Crystal, Space group, Functional, Remark, Result
cubic GeTe(100) on top of t-ZrO2(001), -, r²SCAN+rVV10, -, ideal work of separation 0.400 J/m²; shortest nearest-neighbor distance across the interface 2.00 Å; interface dipole barrier -0.0224 eV
SrMg2Sb2(0001)/Si2CN4(100), -, r²SCAN+rVV10 with HSE06 band edges, -, VBM of SrMg2Sb2 relative to Si2CN4 2.29 eV; CBM of SrMg2Sb2 relative to Si2CN4 -2.19 eV
rock-salt NbN(100) on top of LaOCl(001), -, r²SCAN+rVV10, -, shortest nearest-neighbor distance across the interface 3.00 Å; interface dipole barrier 0.0541 eV
CuInTe2(103) on top of CrN(100), -, r²SCAN+rVV10, -, ideal work of separation 0.775 J/m²; shortest nearest-neighbor distance across the interface 1.91 Å; interface dipole barrier 0.922 eV
Sb2Te(0001) on top of LiO(10-10), -, r²SCAN+rVV10, this method failed a lab check: work of separation, ideal work of separation 0.223 J/m²
phosphorene on HfS2, -, r²SCAN+rVV10 with HSE06 band edges, -, CBM of phosphorene relative to HfS2 0.948 eV
Ga3Ti on amorphous Al2O3, -, r2SCAN, a learned potential made the glass, work function Φ of the detached electrode 4.22 eV; ideal work of separation with unrelaxed surfaces 0.901 J/m²
1L α-In2Se3 (octahedral In down)/VS2 interface, -, r²SCAN+rVV10, -, work of separation without relaxation 0.269 J/m²; interface distance d 3.29 Å; contact work function 5.68 eV; shift of the vacuum level caused by the 2D overlayer -1.45 eV
film of Nb5Se4(110) on AlWO4(20-1), -, r²SCAN+rVV10 with HSE06 band edges, this method failed a lab check: a barrier's change between two metals on one substrate, Schottky barrier height for electrons 0.332 eV; Schottky barrier height for holes 2.00 eV
Fm-3m NdTe(100) on I4/mcm KN3(001), -, r²SCAN+rVV10, this method failed a lab check: work of separation, ideal work of separation 0.448 J/m²
Hf2Y2N3, "R-3m, #166", r2SCAN, -, crystal density 9.14 g/cm³; decomposition energy ΔE_d (compound minus competing phases) 123 meV per atom; cohesive energy per atom 6.64 eV/atom; Fermi-level density of states 0.49 per eV per atom
Lu on an a-ZrO2 substrate, -, r²SCAN with HSE06 band edges, a learned potential made the glass; doubtful, Schottky barrier height for holes 4.28 eV